Computed values

rVV10 run on Se6 Sn2 Ti1 (space group C2/m, No. 12) (remark: without LO-TO splitting) finished: ω_max(Γ) = 243 cm⁻¹